Calculated properties

Formula  Symmetry  Case  Functional  Remark  Result
B$_3$NP$_2$  Imm2, No. 44  uniaxially strained by +1.5% along [010]  PBEsol on HSE06 bands + spin-orbit coupling  doubtful  one-third of the trace of the hole mobility tensor at 300 K 705.9 cm²/(V s); average μ$_h$ normal to the stress axis at 300 K 939.4 cm²/(V s)
Co2Ni3Ag  P4/mmm  -0.75% biaxial strain in the (001) plane  GGA-PBEsol  -  total magnetic moment per atom 0.87 μ_B/atom